Computed values

Task: estimate the r2SCAN meta-GGA result for intermetallic BaAgGa3 [I4mm, No. 107].
Answer: volume per atom 23.0 Å³ per atom

Task: estimate the r2SCAN+rVV10 result for KSb2Cl7 [P-1, No. 2].
Answer: volume per atom 28.8 Å³ per atom

Q: What does r2SCAN meta-GGA give for Ti3Nb2In3 [Immm]?
A: The volume per atom is 19.0 Å³ per atom.

Q: What does r2SCAN+rVV10 give for Tl2TcOF5 [Fmm2]?
A: The volume per atom is 16.9 Å³ per atom.